DFT results

At the one-shot HSE06 on r2SCAN+rVV10 orbitals and geometries level, a free-standing (111) slab of cubic (Fm-3m) HfO$_2$ with 4 cation layers (unpassivated, symmetry enforced) (remark: not checked against measurements; keeps its phase only while its symmetry is held; the k-mesh can miss a band edge) shows a mean electron affinity χ of the two faces, referenced to the bulk conduction band minimum of 2.41 eV.